Calculated properties

According to HSE06 (partly with r2SCAN force constants) + T-matrix and Boltzmann transport, Ge on a lattice site (Ge(C)) in C [Fd-3m] (charge state 0, 1×10²⁰ defects per cm³) (remark: the same calculation in r2SCAN missed its lab check) has a mean phonon-defect scattering rate τ⁻¹ at 4 THz from the mass perturbation VM alone of 1.4 ns⁻¹, a mean phonon-defect scattering rate τ⁻¹ at 6 THz from the mass perturbation VM alone of 12 ns⁻¹, a mean phonon-defect scattering rate τ⁻¹ at 8 THz from the mass perturbation VM alone of 110 ns⁻¹, a mean phonon-defect scattering rate τ⁻¹ at 12 THz from the mass perturbation VM alone of 260 ns⁻¹, a mean phonon-defect scattering rate τ⁻¹ at 16 THz from the mass perturbation VM alone of 78 ns⁻¹ and a mean phonon-defect scattering rate τ⁻¹ at 24 THz from the mass perturbation VM alone of 74 ns⁻¹.
According to B3LYP-D4/C-PCM with no outer waters, aqueous [Fe(C3H11N2)(OH)(H2O)4]³⁺ (octahedral, sextet, ligand bound by 1 amine N, protonated at amine N; ligand, in any protonation state: 1,3-diaminopropane) has a Fe–N(amine) distance of 2.137 Å, a Fe–OH bond length of 1.832 Å, a minimum Fe–O(H2O) bond distance of 2.094 Å and a longest Fe–O(H2O) bond of 2.182 Å.
According to RPBE//rev-vdW-DF2, the splitting of adsorbed Ta(NH3)F5 into adsorbed Ta(NH3)F4 and one fluorine adatom on the nitrogen-terminated (10-11) plane of epsilon-phase TaN has an activation energy from the adsorbed reactant of 0.18 eV.
According to PBEsol, Au4 cluster adsorbed on the bare TiN(111) surface with Ti termination (most favorable adsorption geometry found, cluster unreacted with the surface) (remark: the same calculation in r2SCAN+rVV10 missed its lab check; the slab's magnetism may be an artefact) has an energy per metal atom referenced to the bulk phase of the metal of -0.87 eV, an average energy per atom needed to remove all atoms of the cluster from the surface to vacuum as free atoms of 4.61 eV and a fragmentation energy into adsorbed clusters of 2 and 2 atoms of 0.15 eV.
According to ωB97M-V//ωB97X-D3(BJ), gaseous MoCp(NH2)⁻ (anion of: amido(cyclopentadienyl)molybdenum) has a multiplicity of the most stable spin state of 2.
According to r2SCAN, S substituting for Si at the (211) twin boundary in C11b WSi2 (substituting on the most compressed Si site, one solute atom per 0.85 nm²) (remark: not checked against measurements) has an impurity segregation energy with respect to a substitutional lattice site in bulk WSi2 (negative if bound) of -1.05 eV.
According to rev-vdW-DF2, the surface reaction Ta(CH3CH(CH2)CH3)Br4(ads) → TaBr4(ads) + CH3CH(CH2)CH3(ads) on Al-terminated Al3Ta(110) (remark: this method missed its lab check; the barrier may be too low, as DFT didn't follow the whole path) has an activation energy from the adsorbed reactant of 0.13 eV.
At the scalar-relativistic r2SCAN level, an isolated pair of neutral S and Ca atoms (lowest electronic state found, spin-unrestricted) shows an expectation value of the total spin-squared operator S² at r = 1.6 Å of 0.00, an expectation value of the total spin-squared operator S² at r = 1.8 Å of 0.00 and an expectation value of the total spin-squared operator S² at r = 2 Å of 0.00.
At the scalar-relativistic LDA level, an isolated neutral Ru–Sn atom pair (lowest state found, head-on (180° c.m. scattering), c.m. energies) (remark: not checked against measurements) shows a distance of closest approach at 1000 eV of 0.704 Å and a distance of closest approach at 3000 eV of 0.507 Å.
At the ωB97M-V//ωB97X-D3(BJ) level, the gas-phase dissociation GeMe3(OPh) → GeMe3 + OPh (remark: not checked against measurements) shows a BDE(0 K) of 3.36 eV.
At the ωB97M-V//PBE0-D3(BJ) level, gaseous Mo(CH2CHCH2)4 shows a multiplicity of the electronic ground state of 1.
According to r2SCAN, FE-phase HfO2 (Pca21) with [Y] = 6.25% of cation sites, compensating [V_O] = 1.56% of O sites and the dopants filling consecutive cation c-planes one by one (Hf30Y2O63 periodic cell, no epitaxial constraint, relaxed lattice) (remark: not checked against measurements) has a mean optical dielectric constant of 4.65.
At the CCSD(T)//ωB97X-D3(BJ) level, the electron-attachment-induced fragmentation of vapor-phase FeO(OH) into Fe(OH)⁻ and neutral O (remark: not checked against measurements; some of this molecule's thresholds have a large triples correction; a ground state's spin is unsure) shows a 0 K thermochemical threshold energy of 3.50 eV.
According to ωB97M-V/C-PCM//B3LYP-D4, the aqueous cleavage of the Ge-O bond of GeCl3-OGeH3 (a cluster model of GeO2) by HF2⁻ (3 further explicit waters, etchant at 1 mol/L, an alternative to the lowest path found, associative path) (remark: this method missed its lab check; rough, as a constrained structure stands in for a saddle) has a ΔG‡ at 25 °C (maximum rise in G from the reactants or any prior minimum) of 50.0 kJ mol⁻¹.
At the r2SCAN+rVV10//rev-vdW-DF2 level, P/RuAl(100) adlayer system with atomic P on the Al termination (1.07 nm² surface supercell) (remark: not checked against measurements) shows a ΔEf per adsorbate at 0.9 nm^-2 vs. PH3(g) and H2(g), mean of -1.30 eV, a ΔEf per adsorbate at 3.7 nm^-2 vs. PH3(g) and H2(g), mean of -1.10 eV, a ΔEf per adsorbate at 5.6 nm^-2 vs. PH3(g) and H2(g), mean of -0.82 eV, a ΔEf per adsorbate at 9.3 nm^-2 vs. PH3(g) and H2(g), mean of -0.59 eV, a ΔEf per adsorbate at 11.2 nm^-2 vs. PH3(g) and H2(g), mean of -0.52 eV and a ΔEf per adsorbate at 13.0 nm^-2 vs. PH3(g) and H2(g), mean of -0.49 eV.
According to ωB97M-V//r2SCAN+rVV10, the reaction Sn* + 4 F* + 2 PMe3(g) → Sn vacancy + SnF4(PMe3)2(g) at a top Sn atom (originally bonded to 6 F) on (001)-oriented SnF4 surface (surface unit cell of 1.65 nm²) (remark: not checked against measurements) has an overall energy of reaction per atom etched of 1.83 eV.